Simulation summary

## TaNb3As4P4 (No. 8)
PBEsol results
D(E) averaged from about 0.4 eV below to about 0.4 eV above EF: 0.144 states/eV per atom
ΔH_mix relative to NbAsP (Cm) and TaAsP (Cm): -4.187 meV per atom

## NbCo6Ge6 (No. 191)
PBE results
D(E) averaged from about 0.4 eV below to about 0.4 eV above EF: 0.720 states/eV per atom

## SrNi2As2 (No. 139), with +1.2% equibiaxial strain parallel to (001) in the ordered crystal's frame
PBE results
D(E) averaged from about 0.4 eV below to about 0.4 eV above EF: 0.627 states/eV per atom

## Nb3Al8 (No. 12)
r2SCAN+rVV10 results
D(E) averaged from about 0.4 eV below to about 0.4 eV above EF: 0.385 states/eV per atom

## WGeSi (I4mm)
rev-vdW-DF2 results
D(E) averaged from about 0.4 eV below to about 0.4 eV above EF: 0.210 states/eV per atom

## CoPt2Ni (No. 10)
optB88-vdW results
D(E) averaged from about 0.4 eV below to about 0.4 eV above EF: 1.334 states/eV per atom
degree of spin polarisation around EF: -43.12 %
highest spin moment of any atom: 1.825 μ_B

## cubic niobium stannide, In atom occupying a Sn lattice site, 1 out of 8
r2SCAN results
D(E) averaged from about 0.4 eV below to about 0.4 eV above EF: 1.125 states/eV per atom

## SnGe (F-43m)
SCAN results
remark: doubtful
D(E) averaged from about 0.4 eV below to about 0.4 eV above EF: 0.060 states/eV per atom

## MoPt2Si3 (No. 26)
PBE results
D(E) averaged from about 0.4 eV below to about 0.4 eV above EF: 0.213 states/eV per atom

## Al3N2P (No. 156)
r2SCAN results
D(E) averaged from about 0.4 eV below to about 0.4 eV above EF: 0.089 states/eV per atom

## La5Sb3 (P63/mcm), Pb substituting for Sb, 1 in 12
r2SCAN results
D(E) averaged from about 0.4 eV below to about 0.4 eV above EF: 0.954 states/eV per atom

## MgSi2 (No. 166)
PBEsol results
remark: doubtful
D(E) averaged from about 0.4 eV below to about 0.4 eV above EF: 0.287 states/eV per atom